First-principles data

r²SCAN predicts that Ba3Bi2O6 (110) in I4/mmm, No. 139 (remark: perhaps lowered by a distortion) has a surface energy per unit area of 0.36 J m-2. r²SCAN predicts that the (112) surface of ScPd2Si2 in I4/mmm has a surface energy per unit area of 1.41 J m-2. r²SCAN+rVV10 gives the (110) surface of Sr4SbAsO in I4mm a surface energy per unit area of 0.74 J m-2. r²SCAN predicts that the (102) surface of Ba2AgInO4 in P4/mmm has a surface energy per unit area of 0.87 J m-2. r²SCAN predicts that K2CaBr4 (101) in Pbam, No. 55 has a surface energy per unit area of 0.24 J m-2. r²SCAN+rVV10 predicts that CdSiP2 chalcopyrite (102) has a surface energy per unit area of 0.97 J m-2. r²SCAN predicts that the (11-1) surface of MgZn3O4 in Cm has a surface energy per unit area of 1.21 J m-2. r²SCAN gives Ni2TiAl (110) in Fm-3m, No. 225 (spin polarisation off) a surface energy per unit area of 1.98 J m-2. r²SCAN gives HfTiO4 (111) in P2_12_12, No. 18 a surface energy per unit area of 1.24 J m-2. r²SCAN predicts that the (02-21) surface of Mn2Ga3 in P-3m1 has a surface energy per unit area of 1.22 J m-2. r²SCAN gives In2SnTe (110) in I-42d, No. 122 a surface energy per unit area of 0.38 J m-2. r²SCAN+rVV10 predicts that Cd3Te2S (11-20) in P3m1, No. 156 has a surface energy per unit area of 0.35 J m-2. r²SCAN predicts that CrNiP (210) in Pnma, No. 62 has a surface energy per unit area of 1.43 J m-2. r²SCAN gives the (101) facet of kyanite (Al2SiO5) a surface energy per unit area of 1.47 J m-2. r²SCAN gives beta-FeB (210) in Pnma, No. 62 a surface energy per unit area of 2.16 J m-2. r²SCAN gives Mn2Al5 (20-21) in P6_3/mmc, No. 194 a surface energy per unit area of 1.58 J m-2.